Simulation summary

crystal	case	functional	remark	relative energy with respect to the ferroelectric Pca2_1 phase [meV per formula unit]
Mg,Ta co-doped antipolar orthorhombic Pbca Hf0.5Zr0.5O2 with 3.12% Mg and 6.25% Ta on the cation sites	fully relaxed Zr15Hf14Ta2MgO64 supercell, one special quasi-random structure	r²SCAN	not checked against measurements	-12.2
scandium and tungsten co-doped ZrO2, monoclinic P21/c polymorph, 12.5% and 6.25% of cation sites respectively	fully relaxed Zr26Sc4W2O64 supercell, one special quasi-random structure	HSE06 on r²SCAN+rVV10 geometries	not checked against measurements	-66.1